First-principles data

MoPt3Al2 (P4/mmm), keeping the MoRu3Al2 lattice by HSE12s -> total magnetic moment per atom 0.18 μB/atom